First-principles data

LAK with a full core hole on r²SCAN geometries gives a random O atom in amorphous mixed oxide of indium, gallium and zinc in the atomic proportions 5:1:3 (pristine structure) (remark: such values missed their lab check; a learned potential made the glass) a spectral center of mass of the oxygen K-edge XAS within 528–548 eV, after 1 eV broadening and alignment to the measured ZnO peak, mean over the 4 oxygen sites 3-fold coordinated by indium of 538.27 eV and a normalized first moment of the O K-edge XAS (528 to 548 eV, 1 eV broadening, aligned to the measured ZnO peak), averaged across the 5 sites with bonds to 3 In and 1 Zn of 538.24 eV.
r²SCAN with half a core hole predicts that a hydroxyl's O at interstitial H (charge +1) in amorphous In-Ga-Zn oxide (In:Ga:Zn = 2:2:1) (remark: such values missed their lab check; a learned potential made the glass; some sites include a lasting rearrangement of the glass) has an O K-edge NEXAFS centroid position (528 to 548 eV, broadened by 1 eV, energy axis calibrated on the experimental ZnO peak, mean of 16 absorbing sites) of 540.12 eV, an O K-edge NEXAFS centroid position over 528–548 eV, lowest among 16 sites, after broadening by 1 eV and aligning to the peak measured for ZnO of 539.63 eV, a max E_centroid across 16 sites for O K-edge XAS (528–548 eV, 1 eV broadening, calibrated on the measured ZnO peak) of 540.89 eV, a 1σ of the O K-edge XANES centroid (N = 16 sites) of 0.36 eV, a normalized first moment of the O K-edge XAS (528 to 548 eV, 1 eV broadening, aligned to the measured ZnO peak), averaged across the 3 sites with bonds to 1 Ga and 1 Zn of 540.16 eV and a normalized first moment of the O K-edge XAS (528 to 548 eV, 1 eV broadening, aligned to the measured ZnO peak), averaged across the 3 sites with bonds to 1 In and 1 Ga of 540.50 eV.
r²SCAN with half a core hole gives a random O atom in amorphous mixed oxide of indium, gallium and zinc in the atomic proportions 1:1:2 (pristine structure) (remark: such values missed their lab check; a learned potential made the glass) a normalized first moment of the O K-edge XAS (528 to 548 eV, 1 eV broadening, aligned to the measured ZnO peak), averaged across the 3 sites with bonds to 2 Ga and 1 Zn of 539.18 eV, a normalized first moment of the O K-edge XAS (528 to 548 eV, 1 eV broadening, aligned to the measured ZnO peak), averaged across the 4 sites with bonds to 1 Ga and 2 Zn of 538.87 eV, an intensity-weighted mean energy of O K-edge absorption in the 528–548 eV range, averaged over the 6 sites where the absorber bonds to 1 In, 1 Ga and 1 Zn, with spectra broadened by 1 eV and calibrated to the measured peak of ZnO of 538.80 eV and a normalized first moment of the O K-edge XAS (528 to 548 eV, 1 eV broadening, aligned to the measured ZnO peak), averaged across the 5 sites with bonds to 1 In and 3 Zn of 538.87 eV.
r²SCAN with half a core hole gives a random O atom in amorphous mixed oxide of indium, gallium and zinc in the atomic proportions 1:2:1 (pristine structure) (remark: such values missed their lab check; a learned potential made the glass) an intensity-weighted mean energy of O K-edge absorption in the 528–548 eV range, averaged over the 3 sites where the absorber bonds to 1 In, 2 Ga and 1 Zn, with spectra broadened by 1 eV and calibrated to the measured peak of ZnO of 539.19 eV and an intensity-weighted mean energy of O K-edge absorption in the 528–548 eV range, averaged over the 3 sites where the absorber bonds to 1 In, 1 Ga and 1 Zn, with spectra broadened by 1 eV and calibrated to the measured peak of ZnO of 538.96 eV.
r²SCAN with half a core hole predicts that the O atom (of those within 4 Å) whose 1s level changes most at an O vacancy (charge 0) in amorphous InGaZnO4 cooled from the melt at 270 K/ps (remark: such values missed their lab check; a learned potential made the glass; some sites aren't minima in HSE06; some sites include a lasting rearrangement of the glass) has a max E_centroid across 16 sites for O K-edge XAS (528–548 eV, 1 eV broadening, calibrated on the measured ZnO peak) of 539.08 eV, a 1σ of the O K-edge XANES centroid (N = 16 sites) of 0.21 eV, an O K-edge onset shift relative to the same atom without the defect, averaged over 16 sites of -0.51 eV, an O K-edge absorption onset shift relative to the same atom without the defect, minimum over 16 sites of -1.07 eV, a shift in the O K-edge onset energy relative to the same atom in the defect-free structure, highest value among 16 sites of -0.02 eV and a 1σ scatter of the energy shift of the O K-edge XAS onset over 16 sites of 0.30 eV.
r²SCAN with a full core hole predicts that the O atom (of those within 4 Å) whose 1s level changes most at an O vacancy (charge 0) in amorphous mixed oxide of indium, gallium and zinc in the atomic proportions 10:1:1 (remark: such values missed their lab check; a learned potential made the glass; most sites may ionize in a larger cell; some sites include a lasting rearrangement of the glass) has an O K-edge NEXAFS centroid position (528 to 548 eV, broadened by 1 eV, energy axis calibrated on the experimental ZnO peak, mean of 14 absorbing sites) of 538.22 eV, an O K-edge NEXAFS centroid position over 528–548 eV, lowest among 14 sites, after broadening by 1 eV and aligning to the peak measured for ZnO of 537.99 eV, a max E_centroid across 14 sites for O K-edge XAS (528–548 eV, 1 eV broadening, calibrated on the measured ZnO peak) of 538.57 eV, a 1σ of the O K-edge XANES centroid (N = 14 sites) of 0.18 eV, a normalized first moment of the O K-edge XAS (528 to 548 eV, 1 eV broadening, aligned to the measured ZnO peak), averaged across the 3 sites with bonds to 2 In and 1 Ga of 538.36 eV and a spectral center of mass of the oxygen K-edge XAS within 528–548 eV, after 1 eV broadening and alignment to the measured ZnO peak, mean over the 5 oxygen sites 4-fold coordinated by indium of 538.09 eV.